1. ordered SnS1.75Se0.25 in Pm, uniaxial strain ε = +3% along [100]: LDA computed band gap E_g 0.49 eV